r²SCAN predicts that La$_{2}$Rh$_{4}$GaSn$_{3}$ (P$\bar{4}$m2, tetragonal) has a per-atom electron population of the occupied Sn(5p) states of 2.6 and a centre of gravity of the occupied Sn 5p states with respect to the Fermi energy of -3.05 eV.
r2SCAN+rVV10 gives ZnCN$_{3}$H$_{6}$I$_{3}$ (P1, triclinic) a Pugh's ratio B/G of 2.64, a compressional wave velocity of 2.38 km/s, a transverse acoustic velocity of 1.20 km/s, an average sound velocity of 1.34 km/s, a Debye temperature of 153 K and a minimum lattice thermal conductivity of 0.39 W m-1 K-1.
r2SCAN+SOC gives FrYS$_{2}$ (P6$_{3}$/mmc, hexagonal) a SOC-induced valence-band spin splitting of 0.00 meV, a valence-band linear Rashba/Dresselhaus spin-splitting coefficient of 0.00 eV Å, a spin-orbit-induced spin splitting in the conduction band of 0.00 meV and a CB spin-splitting coefficient α of 0.00 eV Å.
r²SCAN predicts that eta-Ti$_{4}$Cu$_{2}$O has a magnetization M of 0.32 Bohr magnetons per atom.